Computed values

According to DFT (r2SCAN), C15 CaPd2 in Fd-3m (at 1.5 GPa) has a frequency of the lowest Γ-point optical mode (negative values denote imaginary frequencies) of 66.19 cm⁻¹.